crystal & case & theory & remark & result \\
\hline
diamond (carbon) & aluminum on a lattice site complexed with aluminum on a lattice site (AlC–AlC), charge +1, spin 1/2, about Cs symmetry, nucleus: C with 3 C at 1.50 to 1.53 Å and 1 Al at 1.86 Å, 2.8 Å from the atom with the most spin, mean of 2 alike & r2SCAN on HSE06 geometries & - & local spin population from Voronoi analysis 0.064 electrons \\
pristine monoclinic ZrO2(-111) & F atom (bonded to Xe) of intact adsorbed XeF2, coverage 0.75 per nm² & r2SCAN ΔSCF on r2SCAN+rVV10 geometries & not checked against measurements; at best metastable, as a reacted form is lower & ΔBE_initial(F 1s) vs. F bonded to Xe in XeF2(g) 1.00 eV \\
amorphous oxide of In and Zn in the atomic ratio 1:1 & H atom (of a hydroxyl; nearest O at 0.980 and 1.82 Å; its O has Zn at 1.93 Å (which has 4 O), Zn at 1.94 Å (4 O)) at interstitial H (charge -1; as a hydroxyl; nearest metals Zn at 2.5 Å, Zn at 2.6 Å, Zn at 2.7 Å, In at 2.9 Å and Zn at 3.2 Å) & r2SCAN & such values missed their lab check, which had only other elements; a learned potential made the glass; it may ionize in a larger cell; metals trap two of the electrons, and in HSE06 such forms are almost never as stable as charge +1 & C_Q (e²qQ/h) of ²H 0.243 MHz; EFG asymmetry parameter η 0.08 \\
fluorinated wurtzite ZnO(0001), with 5.6 bridging F per nm² & O atom (in C2H3O2; bonded to C, and to Zn of the surface; one of 2 alike) of reacted acetic acid (split into C2H3O2 (on Zn) and H (on F)), coverage 0.92 per nm² & r2SCAN ΔSCF on r2SCAN+rVV10 geometries & its lab check passed, but had no case like this; the slab has an unscreened polarization field; other products may be lower & relaxation contribution to the O 1s chemical shift with respect to the substrate peak 1.13 eV \\